First-principles data

Ca₂NiO₃Br (P4/nmm)
functional: r2SCAN+rVV10
V/N: 14.7 Å3/atom

Al3SbTe3 (Pmn21)
functional: r2SCAN+rVV10
V/N: 30.9 Å3/atom

TiW₂ intermetallic (Fd-3m)
functional: r2SCAN
V/N: 17.2 Å3/atom

Ni3Be2 (I4/mmm)
functional: r2SCAN
V/N: 9.0 Å3/atom

Mo₁₀Ru₁₅Ir₁₄Zn₂₁ intermetallic (C2/m)
functional: r2SCAN
V/N: 14.0 Å3/atom

Ba₅BiMo₄O₈F₂₁ (P1)
functional: r2SCAN
V/N: 15.2 Å3/atom

lithium niobium tungsten oxide (Li₃Nb₂WO₆) (P-1)
functional: r2SCAN
V/N: 9.4 Å3/atom

titanium molybdenum carbide (TiMoC₂) (P6₃/mmc)
functional: r2SCAN
V/N: 10.1 Å3/atom